Simulation summary

B2 TiNi in Pm-3m by MEAM (force field) (remark: without LO-TO splitting) → maximum zone-center phonon frequency (no LO-TO splitting) 234 cm-1
ordered Sc0.4In0.2Al0.4N in I4/mmm by MACE-MPA-0+D3(BJ) (machine-learned potential) → formation enthalpy -1.3 eV per atom
ordered InTe0.5Se0.5, ultrathin sheet, +2% uniaxial strain in its plane, at right angles to a shortest lattice vector, other dimensions held by SevenNet-l3i5 (machine-learned potential) → lowest zone-center optical phonon frequency (negative if imaginary) 26.69 cm-1
Fe2Ba3TeO9 in P63mc by PBE+U → total magnetic moment per atom 0.0 μB per atom
MoTiCN in R3m by TPSS (remark: doubtful: it includes the strain energy of another functional's geometry) → formation enthalpy -0.8 eV per atom
ordered Ga0.5In0.5As0.5Sb0.5 in R3m, +4.5% uniaxial strain along [0001] by PBEsol+D3(BJ) → strain-induced change in total energy 16.06 meV per atom, uniaxial stress (+ tensile, − compressive) 4.307 GPa
FeRuBi2O6 in R3, -1% biaxial strain in the (0001) plane by r2SCAN → total magnetic moment per atom 0.5 μB per atom
Bi4Te2Se in R-3m, +1.6% uniaxial strain along [1-100], other dimensions held by PBE+D3(BJ) → strain-induced change in total energy 2.064 meV per atom, uniaxial stress (+ tensile, − compressive) 1.236 GPa
InBN2 in R3m by GW (G₀W₀@PBE) → computed direct band gap 1.517 eV
ordered WSe0.5Te1.5 in P-6m2, P3m1 order with 0% unlike pairs by LDA → electron effective mass m* 0.46 m0
Ni2K2Cs4O5 in C2/m by r2SCAN → largest single-site spin moment (m_max) 1.370 μB
Ga3Sb2As in I-4m2 by PBEsol → formation enthalpy -0.2 eV per atom
InSn in Cmme, at 1.5 GPa by PBE → lowest zone-center optical phonon frequency (negative if imaginary) 19.26 cm-1
Bi2In3Ag3 in Pm, -1% biaxial strain in the (001) plane by PBEsol → DOS near EF (about ±0.2 eV) 0.384 states/eV per atom, strain-induced change in total energy 0.333 meV per atom, ⟨σ∥⟩ (tension positive) -0.263 GPa
ordered Sn0.5Ge2Si0.5N4 in Pm, -2.4% uniaxial strain along [100] by PBEsol → cell parameter a 7.867 Å, unit cell dimension b 3.115 Å, c 8.173 Å, theoretical density 5.194 g/cm3, mean nearest-neighbour distance 1.819 Å, min. Ge–1NN distance 1.806 Å
ordered PdSe1.5S0.5 in Pc by LDA (remark: doubtful: it includes the strain energy of another functional's geometry) → formation enthalpy -0.3 eV per atom
In3PAs2 in C222 by LDA → mean atomic volume 27 Å³ per atom
Al3Mg in Cmmm, -3% biaxial strain in the (001) plane by PBE+D4 → DOS near EF (about ±0.2 eV) 0.352 states/eV per atom, ⟨σ∥⟩ (tension positive) -4.773 GPa
ZrGe2SiO8 in Imm2, at 4 GPa by LDA → mean atomic volume 10 Å³ per atom
ordered CdSe0.5S0.5 in P-4m2, -1% uniaxial strain along [100] by PBE+D3(BJ) → hole effective mass (harmonic mean over directions) 0.217 m0
GeTaCSn in Pmm2, at 20 GPa by PBE → distance from Ta to its farthest first-shell neighbor 2.013 Å, (V − V0)/V0 -15.66 %
ordered MoSe1.75Te0.25 in Pm by SevenNet-0+D3(BJ) (machine-learned potential) → arithmetic mean of the Voigt and Reuss shear moduli 16.77 GPa, Hill Young's modulus EH 45.87 GPa, νH 0.367
perovskite TaKO3, +3% uniaxial strain along [110] by PBEsol (remark: doubtful) → strain-induced change in total energy 9.615 meV per atom
CoSn in P63/mmc by CHGNet 0.3.0 (machine-learned potential) (remark: without LO-TO splitting) → maximum zone-center phonon frequency (no LO-TO splitting) 154 cm-1
ordered InP0.5As0.5 in P3m1 by HSE06@PBE → computed direct band gap 0.748 eV
ordered GaTe0.5Se0.5 in P-6m2, -3% biaxial strain in the (0001) plane by LDA → electron effective mass m* 0.26 m0
fcc Ir in Fm-3m by rSCAN → DOS near EF (about ±0.2 eV) 0.891 states/eV per atom, ⟨vF⟩ 8.136 10⁵ m/s, arithmetic mean of the Voigt and Reuss shear moduli 235.0 GPa, Hill Young's modulus EH 583.5 GPa, elastic modulus C11 626.2 GPa, elastic modulus C12 251.2 GPa; vs observed: shear modulus 210 GPa (fcc, 293 K), Young's modulus 517 GPa, C11 580 GPa (fcc, 298 K), C12 242 GPa (single crystal, 300 K)
ZrMoCN in P3m1, -3% uniaxial strain along [0001] by r2SCAN → DOS near EF (about ±0.2 eV) 0.544 states/eV per atom, ⟨vF⟩ 3.643 10⁵ m/s, uniaxial stress (+ tensile, − compressive) -7.457 GPa
PbCdSSe in R3m, on the lattice of CdHgSSe by PBEsol → mean nearest-neighbour distance 2.504 Å, Pb-site bond length averaged over the 4 nearest neighbours 2.696 Å
ordered In0.5Ga0.5Se in R3m, at 4 GPa by SevenNet-0+D3(BJ) (machine-learned potential) (remark: without LO-TO splitting) → maximum zone-center phonon frequency (no LO-TO splitting) 278 cm-1
Fe in I4/mmm, +6.75% shear strain between [100] and [001] by PBE → mean nearest-neighbour distance 2.419 Å, min. Fe–1NN distance 2.419 Å, distance from Fe to its farthest first-shell neighbor 2.572 Å
Rh3Ir3HfAs4 in Amm2, -1% biaxial strain in the (100) plane by PBE → mean atomic volume 16 Å³ per atom